Computed values

GW (G0W0 from LDA) predicts that Zn3SSe2 in P3m1 has a calculated minimum direct band gap of 1.815 eV.